DFT results

Task: estimate the OFR2 result for TiTaMnNi (space group F$\bar{4}$3m, cubic) ((001) in-plane biaxial strain of +1%).
Answer: D(E) averaged from about 0.2 eV below to about 0.2 eV above E$_F$ 1.115 states/eV per atom, mean Fermi speed 2.779 10⁵ m/s, E$_{strained}$ − E$_{unstrained}$ 1.999 meV/atom and avg. in-plane stress (+ = tension) 2.545 GPa

Task: estimate the HSE06 result for Ca$_2$P (space group I4$_1$/amd, tetragonal).
Answer: D(E) averaged from about 0.2 eV below to about 0.2 eV above E$_F$ 0.750 states/eV per atom

Task: estimate the LDA result for Pt5PdSi3 (space group Amm2).
Answer: D(E) averaged from about 0.2 eV below to about 0.2 eV above E$_F$ 0.221 states/eV per atom

Task: estimate the r2SCAN result for BaLaSn2O6 (space group Fm-3m) (remark: doubtful: the average over energy may be far from the value at the Fermi level itself, and can even change the other way).
Answer: D(E) averaged from about 0.2 eV below to about 0.2 eV above E$_F$ 1.824 states/eV per atom

Q: What does MS2 give for AlTe (space group Fm$\bar{3}$m, cubic)?
A: The D(E) averaged from about 0.2 eV below to about 0.2 eV above E$_F$ is 0.425 states/eV per atom and the mean Fermi speed is 10.16 10⁵ m/s.

Q: What does vdW-DF-cx give for Zr$_4$CN$_3$ (space group R$\bar{3}$m, rhombohedral)?
A: The D(E) averaged from about 0.2 eV below to about 0.2 eV above E$_F$ is 0.308 states/eV per atom.

Q: What does r2SCAN give for Pt4Cu (space group I4/m)?
A: The D(E) averaged from about 0.2 eV below to about 0.2 eV above E$_F$ is 1.174 states/eV per atom.

Task: estimate the r2SCAN result for CaPd$_2$Sb (space group R$\bar{3}$m, rhombohedral) (same cell size and shape as SrPd$_2$Sb).
Answer: D(E) averaged from about 0.2 eV below to about 0.2 eV above E$_F$ 0.409 states/eV per atom, mean Fermi speed 6.507 10⁵ m/s, direction-averaged ω$_p$ 4.894 eV, ω$_p$ (basal plane) 5.868 eV, c-axis unscreened plasma energy 1.726 eV and ⟨ρλ⟩ (orientational average) 16.50 10⁻¹⁶ Ω m²

Q: What does r2SCAN+SOC give for Mg2ScAl (space group P4/mmm)?
A: The D(E) averaged from about 0.2 eV below to about 0.2 eV above E$_F$ is 0.518 states/eV per atom and the mean Fermi speed is 5.714 10⁵ m/s.

Task: estimate the rMS-RPBEl result for Ba$_2$SrNa (space group F$\bar{4}$3m, cubic).
Answer: D(E) averaged from about 0.2 eV below to about 0.2 eV above E$_F$ 1.480 states/eV per atom

Task: estimate the rVV10 result for 2H-TaSe2 (space group P63/mmc) (-1.6% uniaxial strain along [1-100]).
Answer: D(E) averaged from about 0.2 eV below to about 0.2 eV above E$_F$ 0.856 states/eV per atom, E$_{strained}$ − E$_{unstrained}$ 2.284 meV/atom and uniaxial normal stress (compression negative) -2.020 GPa

Q: What does PBEsol give for TiCu2Al (space group Fm-3m)?
A: The D(E) averaged from about 0.2 eV below to about 0.2 eV above E$_F$ is 0.429 states/eV per atom, the mean Fermi speed is 4.892 10⁵ m/s, the direction-averaged ω$_p$ is 4.745 eV and the ⟨ρλ⟩ (orientational average) is 11.33 10⁻¹⁶ Ω m².

Task: estimate the LDA (VWN) result for AuIn2Cu2Sb (space group R-3m).
Answer: D(E) averaged from about 0.2 eV below to about 0.2 eV above E$_F$ 0.315 states/eV per atom

Task: estimate the HISS+SOC result for AgGaZn$_5$ (space group P4/mmm, tetragonal) (remark: doubtful).
Answer: D(E) averaged from about 0.2 eV below to about 0.2 eV above E$_F$ 0.263 states/eV per atom

Task: estimate the HSE06 result for Sc$_2$HfAlC (space group P4/mmm, tetragonal).
Answer: D(E) averaged from about 0.2 eV below to about 0.2 eV above E$_F$ 0.313 states/eV per atom

Q: What does vdW-DF-C09 give for Pt$_2$AuHg$_3$ (space group P4/mmm, tetragonal) (pressure: 3 GPa)?
A: The D(E) averaged from about 0.2 eV below to about 0.2 eV above E$_F$ is 0.304 states/eV per atom.

Task: estimate the HSE06 result for Zr2AlC (space group R3m).
Answer: D(E) averaged from about 0.2 eV below to about 0.2 eV above E$_F$ 0.223 states/eV per atom and mean Fermi speed 6.373 10⁵ m/s

Task: estimate the PBEsol result for Rh$_2$Al$_3$ (space group P$\bar{3}$m1, trigonal).
Answer: D(E) averaged from about 0.2 eV below to about 0.2 eV above E$_F$ 0.574 states/eV per atom

Task: estimate the LDA result for HfMo (space group Cmme) (on the lattice of TiMo).
Answer: D(E) averaged from about 0.2 eV below to about 0.2 eV above E$_F$ 1.005 states/eV per atom and mean Fermi speed 4.336 10⁵ m/s

Q: What does r2SCAN give for WMoPtNi (space group Pmmm, orthorhombic)?
A: The D(E) averaged from about 0.2 eV below to about 0.2 eV above E$_F$ is 0.831 states/eV per atom, the mean Fermi speed is 3.424 10⁵ m/s, the direction-averaged ω$_p$ is 5.480 eV and the ⟨ρλ⟩ (orientational average) is 8.699 10⁻¹⁶ Ω m².

Task: estimate the HSE06 result for MgHfZn (space group P4/nmm, tetragonal).
Answer: D(E) averaged from about 0.2 eV below to about 0.2 eV above E$_F$ 0.460 states/eV per atom, VRH shear modulus G 45.38 GPa, isotropic Young's modulus in the Voigt–Reuss–Hill (VRH) scheme 111.3 GPa, elastic stiffness coefficient c$_{11}$ 120.7 GPa, elastic stiffness coefficient c$_{12}$ 29.10 GPa and elastic stiffness coefficient c$_{13}$ 56.55 GPa

Q: What does r2SCAN give for Li2SnSTe2 (space group P3m1)?
A: The D(E) averaged from about 0.2 eV below to about 0.2 eV above E$_F$ is 0.405 states/eV per atom.

Q: What does HSE06 give for SrIrZn2 (space group R3m)?
A: The D(E) averaged from about 0.2 eV below to about 0.2 eV above E$_F$ is 0.377 states/eV per atom and the mean Fermi speed is 5.462 10⁵ m/s.

Task: estimate the r2SCAN result for Zr$_3$Rh$_2$AuAl$_3$ (space group P$\bar{6}$2m, hexagonal) (remark: doubtful: the average over energy may be far from the value at the Fermi level itself, and can even change the other way).
Answer: D(E) averaged from about 0.2 eV below to about 0.2 eV above E$_F$ 0.330 states/eV per atom